{"compound": "Hf4SiP", "space_group": "#124", "method": "BLYP", "density of states within about 0.4 eV of the Fermi energy [states/eV per atom]": 0.412}
{"compound": "Sc4IrZn3", "space_group": "#123", "system": "tantalum substituting for scandium, 1 out of 16", "method": "HSE06", "density of states within about 0.4 eV of the Fermi energy [states/eV per atom]": 0.435}
{"compound": "CaAu2Al", "space_group": "#194", "system": "nickel substituting for gold, doped with 6.25% nickel", "method": "LDA", "density of states within about 0.4 eV of the Fermi energy [states/eV per atom]": 0.420}
{"compound": "TaW3GeSi7", "space_group": "#99", "system": "niobium substituting for tungsten (next to 10 Si), doped with 16.7% niobium", "method": "PBEsol", "density of states within about 0.4 eV of the Fermi energy [states/eV per atom]": 0.236}
{"compound": "ScTiCu4Al2", "space_group": "#123", "method": "PBEsol", "density of states within about 0.4 eV of the Fermi energy [states/eV per atom]": 0.323}
{"compound": "D019 MoIr3", "method": "SOGGA11", "density of states within about 0.4 eV of the Fermi energy [states/eV per atom]": 0.663}
{"compound": "Ni5GeSi", "space_group": "#123", "system": "tin substituting for germanium, 1 out of 4", "method": "r²SCAN+SOC", "density of states within about 0.4 eV of the Fermi energy [states/eV per atom]": 0.440}
{"compound": "SrMg2In6", "space_group": "Immm", "system": "neutral In vacancy (5-fold site), 36-atom cell", "method": "r²SCAN", "remark": "doubtful: a label or description may not fit the structure that was computed", "density of states within about 0.4 eV of the Fermi energy [states/eV per atom]": 0.364}
{"compound": "LaIrPd", "space_group": "#74", "method": "vdW-DF", "density of states within about 0.4 eV of the Fermi energy [states/eV per atom]": 0.709}
{"compound": "Sc2HfInC", "space_group": "P4/mmm", "system": "neutral Hf-on-In antisite, 30-atom cell", "method": "PBEsol", "density of states within about 0.4 eV of the Fermi energy [states/eV per atom]": 0.583}
{"compound": "LiIrGa2", "space_group": "#225", "system": "silicon substituting for gallium, 1 out of 16", "method": "PBEsol", "density of states within about 0.4 eV of the Fermi energy [states/eV per atom]": 0.404}
{"compound": "CaZn2Al2", "space_group": "#67", "system": "thallium substituting for aluminum (5-fold site), 1 out of 12", "method": "LDA", "density of states within about 0.4 eV of the Fermi energy [states/eV per atom]": 0.345}
{"compound": "Au7Ag5", "space_group": "#12", "system": "neutral vacancy on the silver sublattice (next to 2 Ag and 10 Au), 36-atom supercell", "method": "PBEsol", "density of states within about 0.4 eV of the Fermi energy [states/eV per atom]": 0.274}
{"compound": "RuRhTe4", "space_group": "#14", "system": "neutral vacancy on the ruthenium sublattice, 24-atom supercell", "method": "HSEsol", "density of states within about 0.4 eV of the Fermi energy [states/eV per atom]": 0.341}
{"compound": "Hf2GaC", "space_group": "#166", "method": "LDA", "density of states within about 0.4 eV of the Fermi energy [states/eV per atom]": 0.329}
{"compound": "Hf2Se3Te", "space_group": "C2/m", "system": "I substituting for Te, 1 in 4", "method": "rVV10", "remark": "doubtful: it relaxed to a cell whose proportions differ from the given one's by over 8%", "density of states within about 0.4 eV of the Fermi energy [states/eV per atom]": 0.269}
{"compound": "Nb2Ni9Cu", "space_group": "#123", "system": "gold substituting for copper, 1 out of 4", "method": "LDA", "density of states within about 0.4 eV of the Fermi energy [states/eV per atom]": 0.625}
{"compound": "TiTaB3", "space_group": "Cmcm", "system": "neutral Ta vacancy, 50-atom cell", "method": "r²SCAN", "density of states within about 0.4 eV of the Fermi energy [states/eV per atom]": 0.208}
{"compound": "Ba2Nb5O9", "space_group": "#123", "system": "antimony substituting for niobium (5-fold site), 1 out of 10", "method": "HISS", "density of states within about 0.4 eV of the Fermi energy [states/eV per atom]": 0.144}
{"compound": "RhZn7", "space_group": "Fm-3m", "system": "Pt substituting for Rh, 1 in 4", "method": "OFR2", "density of states within about 0.4 eV of the Fermi energy [states/eV per atom]": 0.300}
{"compound": "L21 ZrCo2Al", "system": "hafnium substituting for zirconium, 1 out of 8", "method": "LDA", "density of states within about 0.4 eV of the Fermi energy [states/eV per atom]": 0.713, "spin polarisation near the Fermi level [%]": 13.26, "total spin magnetic moment of the cell [μB]": 5.38, "max. atomic spin moment ms [μB]": 0.368}
{"compound": "SrPd4Si2", "space_group": "#136", "method": "rVV10", "density of states within about 0.4 eV of the Fermi energy [states/eV per atom]": 0.466}
{"compound": "Fe2AgS3", "space_group": "#64", "system": "nitrogen substituting for sulfur (4-fold site), 1 out of 12", "method": "PBEsol", "density of states within about 0.4 eV of the Fermi energy [states/eV per atom]": 0.678}
{"compound": "HfRh6Sn", "space_group": "#123", "system": "lead substituting for tin, 1 out of 4", "method": "BEEF-vdW", "density of states within about 0.4 eV of the Fermi energy [states/eV per atom]": 0.936}